DFT results

According to ωB97M-V//ωB97X-D3(BJ), the gas-phase reaction MoOF4 + Si(OH)2(OSiH3)2 → MoO(OSi(OH)(OSiH3)2)F3 + HF (second reactant: a molecular model of a geminal silanol; surface modeled: silica) (remark: not checked against measurements; the new group bends back onto the metal, which a surface may not allow) has an enthalpy of reaction at 298 K of -11.1 kJ/mol, a reaction free energy ΔG at 100 °C and 1 bar of 7.9 kJ/mol, a reaction free energy ΔG at 200 °C and 1 bar of 13.2 kJ/mol, a reaction free energy ΔG at 300 °C and 1 bar of 18.5 kJ/mol and a reaction free energy ΔG at 400 °C and 1 bar of 23.7 kJ/mol.

According to DFT-r2SCAN, Li₂AgSn (F-43m, #216) (remark: not checked against measurements) has a Sn p-state weight in the summed PDOS at EF of 72 %.

According to DFT-r2SCAN, an In atom (bonded to 5 O; 3.04 Å from the defect) at interstitial H (charge +1; as a hydroxyl; nearest metals Ga at 2.6 Å, In at 2.6 Å, In at 2.6 Å, In at 3.0 Å and Zn at 3.2 Å) in amorphous In-Ga-Zn-O (In:Ga:Zn = 3:1:1) (remark: such values missed their lab check, which had only other elements; a learned potential made the glass) has a C_Q(¹¹⁵In) of 275 MHz and a quadrupolar asymmetry of 0.35.

At the scalar-relativistic CCSD(T) level, a pair of neutral Rb and Sb atoms in vacuum (lowest-energy electronic solution found, vs. two non-interacting atoms) (remark: not checked against measurements) shows a pair interaction energy at an interatomic distance of 1.5 Å of 37.10 eV, a pair interaction energy at an interatomic distance of 1.6 Å of 25.94 eV, a pair interaction energy at an interatomic distance of 1.8 Å of 12.81 eV, a pair interaction energy at an interatomic distance of 2 Å of 6.458 eV, a pair interaction energy at an interatomic distance of 2.2 Å of 3.318 eV and a pair interaction energy at an interatomic distance of 2.4 Å of 1.740 eV.

According to DFT-r2SCAN, the Clᵢ defect in wurtzite aluminum nitride has a minimum Cl–N interatomic distance in charge state +1 of 1.71 Å and a minimum Cl–Al interatomic distance in charge state -1 of 2.06 Å.

According to transition-state theory on optB88-vdW//r2SCAN+rVV10 (no better than guessing on published processes), the initial uptake of Hf(NO3)4 with no inhibitor on bare Co(0001) as against amorphous SiO₂ with 4.1 × 10¹⁴ OH/cm² (precursor gas at 10 Pa) (remark: r2SCAN+rVV10 missed its lab check on sticking probabilities; first steps on ideal surfaces, not a film's selectivity; one patch of a glass that a learned potential made; the slab has a lower form; this approach missed its lab check on selectivity; uptake on Co(0001) may be too high) has a log10 of the uptake selectivity for Co(0001) over SiO₂ (ratio of rates) at 250 °C of 2.4 and a log10 of the uptake selectivity for Co(0001) over SiO₂ (ratio of rates) at 350 °C of 3.0.

According to RPBE//rev-vdW-DF2, (CH₃)₃CNH(ads) → (CH₃)₃CN(ads) + H(ads) on Al-terminated Al₃Ta(110) (remark: not checked against measurements) has a ΔrE for separately adsorbed species of 0.69 eV.

At the B2GP-PLYP-D3(BJ)//ωB97X-D3(BJ) level, the gas-phase dissociative ionization e⁻ + GeF4(PMe3) → GeF3(PMe3) + F⁺ + 2 e⁻ (remark: not checked against measurements) shows an Eth (thermochemical, 0 K) of 22.60 eV.

At the scalar-relativistic CCSD(T) level, a pair of neutral C and Ti atoms in vacuum (lowest-energy state found, zero impact parameter, as a function of c.m. collision energy) (remark: not checked against measurements) shows an internuclear separation at closest approach for E = 1000 eV of 0.3263 Å and an internuclear separation at closest approach for E = 3000 eV of 0.1985 Å.

According to HSE06 on r2SCAN geometries, the T2-type planar fault (I3) lying on (0001) in zinc(II) oxide (P6₃mc, #186) (remark: not checked against measurements) has a planar fault energy of 81.7 mJ/m².

At the DFT (LDA) level, Sn-substituted Pca2₁ HfO₂, 18.8% of cation sites (σ = 0, Hf₂₆Sn₆O₆₄ SQS (one configuration), monodomain, direction 1 = longest axis, direction 3 = +P defined from the fluorite structure) (remark: not checked against measurements) shows a C11 of 345 GPa, a C22 of 400 GPa, a C33 of 383 GPa, a C23 of 128 GPa, a C13 of 91 GPa and a C12 of 140 GPa.

At the CCSD(T)//PBE0-D3(BJ) level, the gas-phase reaction CH3CCH → CH2CCH + H shows a reaction enthalpy at 298 K of 382.7 kJ/mol.